Computed values

compound, symmetry, system, theory, remark, result
gaseous AuH, -, name: gold monohydride, ωB97M-V//ωB97X-D3(BJ), -, multiplicity of the most stable spin state 1
Lu6Ni2Sn, "Immm, No. 71", r2SCAN-optimized geometry with lattice parameters a < b < c, LAK + Boltzmann transport with a constant relaxation time, the same calculation in r2SCAN missed its lab check on Hall coefficients for a constant mean free path, "ordinary Hall coefficient R_0 at 295 K in a weak field parallel to a (negative for electron-like carriers) -3.90 ×10⁻¹⁰ m³/C; low-field Hall coefficient R_0 for H ∥ b at T = 295 K 8.77 ×10⁻¹⁰ m³/C; normal Hall coefficient at 295 K in a weak magnetic field parallel to c (negative for n-type conduction) 7.10 ×10⁻¹⁰ m³/C; ordinary R_H at 295 K (low-field limit, directional average, negative if electron-like) 3.99 ×10⁻¹⁰ m³/C"
amorphous HfO2 with 6.7 OH/nm², -, "reaction C5H13O2Si* + H2 → C5H14O2Si + H* at a full inhibitor layer of trimethoxy(propyl)silane (bound by Si(nPr)(OMe)3 + H* → SiC5H13O2* + CH4O; 2.5 per nm²), A = 1.19 nm², P = 10 Pa", transition-state theory on rev-vdW-DF2//r2SCAN+rVV10, r2SCAN+rVV10 missed its lab check on layers' densities and losses; a higher saddle may lie on the way; one patch of a glass that a learned potential made; the loss may only thin the layer; the reference surface relaxed to a lower form, "log10 of the net turnover frequency in s⁻¹ at 150 °C, neglecting competing reactions -22.1; log10 of the net turnover frequency in s⁻¹ at 250 °C, neglecting competing reactions -17.5; log10 of the net turnover frequency in s⁻¹ at 350 °C, neglecting competing reactions -14.4; log10 of the net turnover frequency in s⁻¹ at 450 °C, neglecting competing reactions -12.2"
amorphous In-Ga-Zn-O (In:Ga:Zn = 2:1:1), -, "O atom (neighbours Zn at 1.94 Å (which has 3 O), Zn at 1.96 Å (4 O), In at 2.16 Å (3 O), In at 2.17 Å (5 O); 2.89 Å from the defect) at an O vacancy holding one H (charge -1; as H on metal; the missing O was bonded to 3 In and 1 Zn; nearest metals Zn at 1.8 Å, In at 2.2 Å, In at 2.7 Å, In at 2.8 Å and In at 3.4 Å)", LAK ΔSCF on r2SCAN geometries, "not checked against measurements; a learned potential made the glass; it may ionize in a larger cell; metals trap two of the electrons, and in HSE06 such forms are almost never as stable as charge +1; without the cell's charged background, about 0.2 eV higher per unit of positive charge", oxygen 1s core-level binding energy minus its mean value in the film without defects 0.20 eV
surface reaction CH3N(a) → CH3(a) + N(a) on the Si termination of TiSi(210) (unit cell axes b < c < a), -, -, rev-vdW-DF2, -, TS C···N distance (bond cleavage) 2.15 angstrom; TS imaginary mode frequency with a frozen slab (absolute value) 425 cm-1; net atomic Bader charges summed over the adsorbate in the transition state -1.63 e; ΔE_ZPE‡ for the forward reaction -0.12 eV
monoclinic (P21/c) ZrO2 with Nd on 6.25% of the cation sites and compensating vacancies on 1.56% of the O sites, -, "clamped to the polar phase's (001) plane at +2% biaxial strain, in its own lowest orientation, one quasi-random Zr30Nd2O63 cell", HSE06 on r2SCAN+rVV10 geometries, not checked against measurements; 4f levels left out, theoretical band gap E_g (counting any defect levels) 4.90 eV
titanium(III) nitride, "Fm-3m, No. 225", "Co diffusion by exchange with a vacancy, Ti-site substitutional–vacancy pair, vacancy also on the Ti site", r2SCAN, this method missed its lab check, diffusion activation energy at constant vacancy concentration 3.10 eV
reorganized amorphous Al2O3 surface with fluorine after HF adsorption to a coverage of 1.8 nm⁻², -, "removal of one surface atom as AlF3(g), 1.11 nm² slab cell", rev-vdW-DF2//r2SCAN+rVV10, "not checked against measurements; a rebuilt layer, which a real surface needn't reach; an upper bound; one patch of a glass that a learned potential made", "energy required for removal at the least strongly held site found, any ligands being taken from the surface 2.83 eV"
a-Si3N4 with an areal density of 4.3 per nm² for NH2 and 4.3 per nm² for NH, -, "reaction [C2H3O2]* + Ru(cymene)(chd) → [C2H3O2]Ru(cymene)* + chd (Ru(cymene)(chd) = (1,3-cyclohexadiene)(p-cymene)ruthenium) at a full inhibitor layer of acetic acid (bound by AcOH + NH2* → C2H3O2* + NH3; 4.3 per nm²), less one molecule per cell,, A = 1.16 nm², P = 10 Pa", transition-state theory on rev-vdW-DF2//r2SCAN+rVV10, "not checked against measurements; from a constrained structure, not a true saddle; its edge-sharing tetrahedra may be unusually reactive; one patch of a glass that a learned potential made; the slab has a lower form; the true top may be higher; with estimated vibrations", "log10 of the net turnover frequency in s⁻¹ at 150 °C, neglecting competing reactions -29.2; log10 of the net turnover frequency in s⁻¹ at 250 °C, neglecting competing reactions -23.8; log10 of the net turnover frequency in s⁻¹ at 350 °C, neglecting competing reactions -20.1"
amorphous In-Ga-Zn-O (In:Ga:Zn = 4:2:3), -, "Zn atom (neighbours O at 1.97, 1.98, 2.13 and 2.27 Å; nearest metal In at 3.04 Å; 2.03 Å from the defect) at an O vacancy (charge +1; the missing O was bonded to 3 In and 1 Zn; nearest metals Zn at 2.0 Å, In at 2.1 Å, In at 2.5 Å, In at 3.0 Å and Zn at 3.6 Å)", HSE06 on r2SCAN geometries, not checked against measurements; a learned potential made the glass; it may ionize in a larger cell; the isotropic part lacks core polarization; this form is never the stable one in HSE06, isotropic ⁶⁷Zn hyperfine coupling constant 111 MHz; ⁶⁷Zn hyperfine coupling A_xx (smallest-magnitude principal value) 107 MHz; intermediate-magnitude principal component of the zinc-67 hyperfine interaction 108 MHz; ⁶⁷Zn hyperfine principal value (largest in magnitude) 116 MHz
amorphous sp²-BN, -, "reaction B-N + HF → B-F + H-N of one molecule with one B-N bond, attack on the B of an BN3 unit at one 1.46 Å bond chosen for a low saddle point, leaving N shared by 3 B at 95° and 139° to that bond", r2SCAN+rVV10, this method missed its lab check on reaction energies; the glass is a bond-switching model; other bonds change too, "reaction free energy ΔG (T = 25 °C, p = 1 bar for each gas) -1.74 eV; reaction free energy ΔG (T = 400 °C, p = 1 bar for each gas) -1.13 eV; reaction free energy ΔG (T = 900 °C, p = 1 bar for each gas) -0.32 eV"
exchange reaction CuCl(g) + Al(C2H5)3(g) → Cu(C2H5)(g) + Al(C2H5)2Cl(g), -, -, ωB97X-D3(BJ), -, "Cu–Cl bond distance (reacting bond, first reactant) 2.08 angstrom; BO_Mayer(Cu–Cl) of the reacting bond in reactant 1 0.94; Hirshfeld charge of Cu in the first reactant 0.42 e; internuclear distance of the reacting Al–C bond in the second reactant 1.96 angstrom; Mayer bond order of the reacting Al-C bond in the second reactant 1.03; Hirshfeld (stockholder) charge of aluminum in the second reactant 0.57 e"
pristine W(110), -, "HfCl4 adsorbed on a full inhibitor layer of bis(dimethylamino)dimethylsilane (bound by SiMe2(NMe2)2 → SiC4H12N* + C2H6N*; 1.3 per nm²), less one molecule per cell,, in-plane cell area 1.48 nm²", transition-state theory on r2SCAN+rVV10, not checked against measurements; with estimated vibrations, activation energy for molecular desorption from the Arrhenius equation at 250 °C 2.88 eV; log10 of the attempt frequency for molecular desorption in s⁻¹ at 250 °C 18.3; log10 k_des (k_des in s⁻¹) for desorption of the intact molecule at 150 °C -16.0; log10 k_des (k_des in s⁻¹) for desorption of the intact molecule at 250 °C -9.5; log10 k_des (k_des in s⁻¹) for desorption of the intact molecule at 350 °C -5.0
an intermediate of the gas-phase ligand exchange ZrF4 + Al(C2H5)3 → Zr(C2H5)F3 + Al(C2H5)2F, -, "singlet, with both the old and the new bonds", ωB97X-D3(BJ), -, entropy change from the isolated reactants at 298 K and 1 bar -185.2 J/(mol K); additional inter-reactant Zr–Al bond distance 2.70 angstrom; bond order (Mayer) of the additional Zr···Al bonding interaction between the reactants 0.16; additional inter-reactant Zr–C bond distance 2.61 angstrom; bond order (Mayer) of the additional Zr···C bonding interaction between the reactants 0.33; net Hirshfeld charge on the first reactant moiety -0.21 e
amorphous InGaZnO4, -, "In atom (bonded to 5 O; 3.97 Å from the defect) at an O vacancy holding one H (charge -1; as H on metal; the missing O was bonded to 1 In, 1 Ga and 1 Zn; nearest metals In at 1.9 Å, Ga at 2.1 Å, Zn at 2.1 Å, Ga at 2.8 Å and Ga at 3.2 Å)", r2SCAN, "such values missed their lab check, which had only other elements; a learned potential made the glass; it may ionize in a larger cell; metals trap two of the electrons, and in HSE06 such forms are almost never as stable as charge +1", ¹¹⁵In C_Q 273 MHz; EFG asymmetry parameter η 0.21
Ge_i in amorphous SiO2, -, "charge state q = 0, lowest-energy site per supercell, averaged over supercells", r2SCAN, this method missed its lab check; a learned potential made the glass, minimum interatomic distance to Ge 1.81 angstrom
free-standing (110) slab of polar orthorhombic (Pca21) ZrO2 with 3 cation layers, -, "polar axis: c, adsorbates: none", r2SCAN+rVV10, "not checked against measurements; the film left that phase as it relaxed, and what it became depends on the search", "interlayer spacing between cation layers 1 and 2 (numbered from the surface, averaged over both faces) 1.667 angstrom"
"hydroxylated β-Ga2O3(010), with 5.8 terminal OH and 5.8 bridging OH per nm²", -, "reaction O-H* + InEt3 → O-InEt2* + C2H6 (first ligand exchange), 1.37 nm² cell", rev-vdW-DF2//r2SCAN+rVV10, not checked against measurements, "energy of adsorption before reaction, with negative values for bound states -1.05 eV; energy change on going from the separated reactants to the separated products -1.96 eV; reaction energy for the lowest-energy site found, between separated reactants and separated products -2.24 eV; reaction energy from separated reactants to adsorbed products, before desorption -2.03 eV; desorption energy of the gas-phase product 0.07 eV"
one Br atom on free-standing monolayer h-BN with a divacancy, -, at the landing position, HSE06-D3(BJ) on r2SCAN+rVV10 geometries, bonds of the sheet break open, net spin magnetic moment μ_s 1 μB; theoretical E_gap(Γ) for a sheet supercell of 70 atoms 2.68 eV
L12 Pt3Sn, -, DFT-r2SCAN optimised crystal structure, PBEsol, the lattice has imaginary phonons at 295 K in one or more functionals, "specific Sharvin conductance, (001) plane 0.211 ×10¹⁵ S/m²; specific Sharvin conductance, (110) plane 0.242 ×10¹⁵ S/m²; specific Sharvin conductance, (111) plane 0.246 ×10¹⁵ S/m²"
Al7BN8, "Cm, No. 8", "O_i center, alloy with an ordered atomic arrangement", r2SCAN with HSE06 band edges, a lower state may be missing, lowest thermodynamically stable charge state -2 e
gas-phase ion-pair formation e⁻ + Y(tBu)Cl2 → YCl2⁻ + tBu⁺ + e⁻, -, -, B2GP-PLYP-D3(BJ)//ωB97X-D3(BJ), not checked against measurements, 0 K thermochemical threshold energy 7.67 eV
amorphous oxide of In and Ga in the atomic ratio 1:2, -, "O atom (bonded to 3 Ga; 2.29 Å from the defect) at an O vacancy holding two H (charge 0; as two H on metals; the missing O was bonded to 4 Ga; nearest metals Ga at 1.6 Å, Ga at 2.1 Å, Ga at 2.3 Å, Ga at 2.3 Å and Ga at 3.2 Å)", r2SCAN, not checked against measurements; a learned potential made the glass; with the core hole its sign may differ, "O 1s binding energy shift without final-state effects, relative to the O average in the defect-free film 0.34 eV; change in the atom's initial-state O 1s binding energy on introducing the defect 0.51 eV"
O2 adsorbate on a clean GaN(10-10) substrate, -, 1.01 intact molecules per nm², r2SCAN+rVV10, -, net charge of the adsorbed species by Bader partitioning -0.87 e; ΔE_vac on adsorption 0.71 eV; unsigned net spin moment of the adsorbate by Hirshfeld population analysis 0.00 μB